{"formula": "Al diffusion along the Σ13 (510)[001] symmetric tilt grain boundary in fcc Cu", "xc": "r2SCAN", "remark": "this method missed its lab check", "Al–V pair migration energy along [001] (Cu sites) [eV]": 0.78, "Al–V pair migration energy along [1-50] (Cu sites) [eV]": 1.56, "aluminum interstitial or interstitialcy migration barrier in the [001] direction [eV]": 0.50}